Calculated properties

Formula & Case & Theory & Remark & Result \\
\hline
W(110) (clean surface) & C atom (in C6H5CoO; bonded to O and Co, and to 3 W of the surface) of the adsorbed product of the step CoCp(CO)2 → Co(C5H5)(CO)* + CO*, coverage 0.88 per nm² & RPBE ΔSCF on r2SCAN+rVV10 geometries & not checked against measurements; the product may have lower forms & shift in carbon 1s binding energy from that of carbon bonded to oxygen and cobalt in dicarbonyl(cyclopentadienyl)cobalt vapour, once the work function of the surface without the adsorbate is added -3.34 eV \\
α-cristobalite SiO2(101) with 4.9 single silanols per nm² & C atom (in C6H14NSi; bonded to 3 H and Si; one of 2 alike) of the adsorbed product of the step O-H* + SiMe3(NC4H8) → O-SiMe2(NC4H8)* + CH4, coverage 0.61 per nm² & PBEsol ΔSCF on r2SCAN+rVV10 geometries & not checked against measurements; the product may have lower forms & core-level C 1s binding-energy shift (relative to C bonded to 3 H and Si in gaseous SiMe3(NC4H8)) 0.27 eV \\
Ir(111) (clean surface) & C atom (in C2H5; bonded to 2 H and C, and to Ir of the surface) of reacted ZnEt2 (split into C2H5Zn (on Ir) and C2H5 (on Ir)), coverage 0.98 per nm² & r2SCAN ΔSCF on r2SCAN+rVV10 geometries & not checked against measurements; other products may be lower & core-level C 1s binding-energy shift (relative to C bonded to 2 H, C and Zn in gaseous ZnEt2, after adding the adsorbate-free surface's work function) -1.05 eV; initial-state part of the C 1s shift (relative to C bonded to 2 H, C and Zn in gaseous ZnEt2, after adding the adsorbate-free surface's work function) 1.70 eV; final-state (screening) part of the C 1s shift (relative to C bonded to 2 H, C and Zn in gaseous ZnEt2, after adding the adsorbate-free surface's work function) -2.75 eV \\
Ru(0001) surface with a 1/4 ML p(2×2) oxygen adlayer in hcp hollow sites & C atom (bonded to 3 H and B; C-B 1.64 Å) of intact adsorbed BMe3, coverage 0.99 per nm² & r2SCAN ΔSCF on r2SCAN+rVV10 geometries & not checked against measurements & core-level C 1s binding-energy shift (relative to C bonded to 3 H and B in gaseous BMe3, after adding the adsorbate-free surface's work function) -2.00 eV; initial-state part of the C 1s shift (relative to C bonded to 3 H and B in gaseous BMe3, after adding the adsorbate-free surface's work function) 0.85 eV; final-state (screening) part of the C 1s shift (relative to C bonded to 3 H and B in gaseous BMe3, after adding the adsorbate-free surface's work function) -2.85 eV \\
bare, unpassivated (10$\bar{1}$0) AlN & C atom (bonded to H and 2 C; one of 5 alike) of intact adsorbed MgCp2, coverage 1.08 per nm² & r2SCAN ΔSCF on r2SCAN+rVV10 geometries & not checked against measurements; partly dissociated, with a bond stretched by over 18% & C 1s binding energy shift relative to C bonded to H, 2 C and Mg in gas-phase MgCp2 -0.47 eV; initial-state part of the C 1s shift (relative to C bonded to H, 2 C and Mg in gaseous MgCp2) 1.04 eV; final-state (screening) part of the C 1s shift (relative to C bonded to H, 2 C and Mg in gaseous MgCp2) -1.51 eV \\
H-terminated Si(100)-(2×1) (one H per dimer atom) & C atom (in C3H7Cl2Si; bonded to 2 H and 2 C) of the adsorbed product of the step Si-H* + Si(nPr)Cl3 → Si-Si(nPr)Cl2* + HCl, coverage 0.85 per nm² & r2SCAN ΔSCF on r2SCAN+rVV10 geometries & not checked against measurements; the product may have lower forms & core-level C 1s binding-energy shift (relative to C bonded to 2 H and 2 C in gaseous Si(nPr)Cl3) -1.52 eV; initial-state part of the C 1s shift (relative to C bonded to 2 H and 2 C in gaseous Si(nPr)Cl3) -0.12 eV; final-state (screening) part of the C 1s shift (relative to C bonded to 2 H and 2 C in gaseous Si(nPr)Cl3) -1.40 eV \\
bare a-InGaZnO$_{4}$ surface & C atom (bonded to 3 H and C; C-C 1.51 Å) of intact adsorbed AlMe2(OiPr), coverage 0.86 per nm² & PBEsol ΔSCF on r2SCAN+rVV10 geometries & not checked against measurements; one small patch, and a learned potential made the glass & C 1s core-level shift with respect to C bound to 3 H and one C in gas-phase dimethylaluminum isopropoxide (DMAI) 0.02 eV \\
bare TiSi$_{2}$ (001) substrate (C54 phase) & C atom (bonded to 3 H and C; one of 2 alike) of intact adsorbed iPrOH, coverage 0.64 per nm² & r2SCAN ΔSCF on r2SCAN+rVV10 geometries & not checked against measurements; the thin slab distorts; the surface is metastable, as it has a lower form; the hole is probably overscreened in this small cell & core-level C 1s binding-energy shift (relative to C bonded to 3 H and C in gaseous iPrOH, after adding the adsorbate-free surface's work function) -0.76 eV; final-state (screening) part of the C 1s shift (relative to C bonded to 3 H and C in gaseous iPrOH, after adding the adsorbate-free surface's work function) -1.71 eV \\
SiO$_{2}$ (nitrided) on SiC (4H polytype, polar planes) & C atom (bonded to 4 Si at 1.87 to 1.91 Å; 4.9 Å from the defect's centre; 3.8 Å into the 4H-SiC from the interface at the Si face (0001) of 4H-SiC) at interstitial H (charge -1; 7.1 Å into the 4H-SiC from the interface at the C face (000-1) of 4H-SiC) in a stack & HSE06 ΔSCF & atoms' shifts narrowly missed their lab check; one small model of the interface & C 1s core-level shift relative to the mean binding energy inside defect-free 4H-SiC -0.29 eV \\
F-terminated m-HfO$_{2}$($\bar{1}$11) (18.3 F nm⁻²) & C atom (bonded to 3 H and N; one of 8 alike) of intact adsorbed Hf(NMe2)4, coverage 0.76 per nm² & PBEsol ΔSCF on r2SCAN+rVV10 geometries & not checked against measurements; the surface is metastable, as it has a lower form; a bond of the surface opens & C 1s XPS peak shift in binding energy, with C bonded to 3 H and one N in vapor-phase Hf(NMe2)4 set to zero 1.36 eV \\
bare RuAl(110) & C atom (in CH3; bonded to 3 H, and to 2 Ru of the surface) of reacted SiMe3(NHSiMe3) (split into C5H16NSi2 (on Ru) and CH3 (on Ru)), coverage 1.00 per nm² & PBEsol ΔSCF on r2SCAN+rVV10 geometries & not checked against measurements; other products may be lower & core-level C 1s binding-energy shift (relative to C bonded to 3 H and Si in gaseous SiMe3(NHSiMe3), after adding the adsorbate-free surface's work function) -0.89 eV \\
Mo(110) (clean surface) & C atom (in C6H5S; bonded to H and 2 C, and to Mo of the surface; C-C 1.43 to 1.46 Å, C-surface Mo 2.23 Å; one of 2 alike) of reacted PhSH (split into C6H5S (on Mo) and H (on Mo)), coverage 0.89 per nm² & PBEsol ΔSCF on r2SCAN+rVV10 geometries & not checked against measurements; other products may be lower & core-level C 1s binding-energy shift (relative to C bonded to H and 2 C in gaseous PhSH, 1.39 and 1.39 Å from its heavy neighbours, after adding the adsorbate-free surface's work function) -1.57 eV \\
hydroxylated α-Al2O3(0001), with 15.3 bridging OH per nm² & C atom (in C4H10AlO; bonded to 3 H and C; one of 2 alike) of the adsorbed product of the step O-H* + AlMe2(OiPr) → O-AlMe(OiPr)* + CH4, coverage 0.73 per nm² & PBEsol ΔSCF on r2SCAN+rVV10 geometries & not checked against measurements; the product may have lower forms & C 1s core-level shift with respect to C bound to 3 H and one C in gas-phase dimethylaluminum isopropoxide (DMAI) -1.32 eV \\
bare NiSi(010), in the setting Pnma, whose b is the shortest axis & C atom (bonded to H and 2 C; one of 2 alike) of intact adsorbed Pt(MeCp)Me3, coverage 0.89 per nm² & r2SCAN ΔSCF on r2SCAN+rVV10 geometries & not checked against measurements; the thin slab distorts; the surface is metastable, as it has a lower form; partly dissociated, with a bond stretched by over 18%; at best metastable, as a reacted form is lower & core-level C 1s binding-energy shift (relative to C bonded to H, 2 C and Pt in gaseous Pt(MeCp)Me3, 1.43, 1.43 and 2.33 Å from its heavy neighbours, after adding the adsorbate-free surface's work function) -1.29 eV; initial-state part of the C 1s shift (relative to C bonded to H, 2 C and Pt in gaseous Pt(MeCp)Me3, 1.43, 1.43 and 2.33 Å from its heavy neighbours, after adding the adsorbate-free surface's work function) 0.81 eV; final-state (screening) part of the C 1s shift (relative to C bonded to H, 2 C and Pt in gaseous Pt(MeCp)Me3, 1.43, 1.43 and 2.33 Å from its heavy neighbours, after adding the adsorbate-free surface's work function) -2.10 eV \\
β-Si3N4(0001) with 6.0 NH2 and 6.0 NH per nm² & C atom (in C9H17N2Zr; bonded to H, 2 C and Zr; one of 5 alike) of the adsorbed product of the step N-H* + ZrCp(NMe2)3 → N-Zr(C5H5)(NMe2)2* + HNMe2, coverage 0.67 per nm² & r2SCAN ΔSCF on r2SCAN+rVV10 geometries & not checked against measurements; the product may have lower forms & core-level C 1s binding-energy shift (relative to C bonded to H, 2 C and Zr in gaseous ZrCp(NMe2)3) -0.88 eV; initial-state part of the C 1s shift (relative to C bonded to H, 2 C and Zr in gaseous ZrCp(NMe2)3) -0.14 eV; final-state (screening) part of the C 1s shift (relative to C bonded to H, 2 C and Zr in gaseous ZrCp(NMe2)3) -0.74 eV \\
clean Ge(100)-p(2×2) surface with asymmetric dimers & C atom (bonded to H and 2 C; one of 3 alike) of intact adsorbed pyridine, coverage 0.78 per nm² & HSE06 ΔSCF on r2SCAN+rVV10 geometries & not checked against measurements; less sure, as electrons probably drifted into a level that the hole pulls down & core-level C 1s binding-energy shift (relative to C bonded to H and 2 C in gaseous pyridine, 1.39 and 1.39 Å from its heavy neighbours) -0.29 eV \\